Al2PSb (space group R3m, no. 160) / GGA-PBEsol / lowest optical phonon at the zone centre (negative if imaginary) 41.25 cm⁻¹
CaSb2O6 (space group C2/m, no. 12) / GGA-PBEsol / lowest optical phonon at the zone centre (negative if imaginary) 143.4 cm⁻¹ / mean electronic relative permittivity 3.854 / long-wavelength refractive index (mean over directions) 1.963
BaPbSO6 (space group P312, no. 149) / MACE-MPA-0+D3(BJ) (machine-learned potential) / lowest optical phonon at the zone centre (negative if imaginary) 53.59 cm⁻¹
CsSrH2F (space group P4/mmm, no. 123), at 1 GPa / PET-MAD-S 1.6 (machine-learned potential) / lowest optical phonon at the zone centre (negative if imaginary) 50.56 cm⁻¹
YLaInSn (space group F-43m, no. 216), with the lattice vectors of CaLaInSn / PET-OMat-S (machine-learned potential) / lowest optical phonon at the zone centre (negative if imaginary) 95.96 cm⁻¹
RbKZn2Sb2 (space group P-3m1, no. 164) / PET-OMat-S (machine-learned potential) / lowest optical phonon at the zone centre (negative if imaginary) 34.44 cm⁻¹ / mean lattice thermal conductivity at 300 K 1.797 W/(m K) / lattice thermal conductivity across the c axis at 300 K 2.413 W/(m K) / lattice thermal conductivity along the c axis at 300 K 0.566 W/(m K) / mean lattice thermal conductivity at 300 K with a single isotope of each element 1.825 W/(m K)
CsKLi2ZrS4 (space group P2, no. 3) / HSE06 hybrid DFT / lowest optical phonon at the zone centre (negative if imaginary) 17.59 cm⁻¹
ZrPtCuAl (space group F-43m, no. 216) / HSE06 hybrid DFT / lowest optical phonon at the zone centre (negative if imaginary) 91.05 cm⁻¹